DFT results

The etch step (*Ge)(*GeF)GeF2 + Br2(g) → (*Ge)GeBrF2 + *GeBrF (Br2 breaking the Ge-Ge chain bond; once the site has reacted with 1 F2) on Ge(110), with one F on each top Ge atom (1.36 nm² cell) was studied in r²SCAN+rVV10, where its Ge-Br distance at the transition state (a bond that the reaction forms, shorter of two) equals 2.62 Å, its Ge-Br distance at the transition state (a bond that the reaction forms, longer of two) equals 2.70 Å, its Br-Br interatomic distance at the saddle point, a bond the reaction breaks equals 2.52 Å, its Ge-Ge interatomic distance at the saddle point, a bond the reaction breaks equals 2.81 Å and its minimum possible magnitude of the TS imaginary frequency equals 252 cm-1.